DFT results

InB<sub>5</sub>As<sub>6</sub> in Amm2 by GFN1-xTB (tight binding) (remark: doubtful: it relaxed to a cell whose proportions differ from the given one's by over 8%) → density of states within about 0.4 eV of the Fermi level 0.124 states/eV per atom
PbSi5C3Ge3 in P3m1, +2.25% uniaxial strain along [1-100] by DFT (PBEsol) → density of states within about 0.4 eV of the Fermi level 0.110 states/eV per atom, energy relative to the unstrained cell 3.683 meV/atom, uniaxial stress, positive in tension 3.147 GPa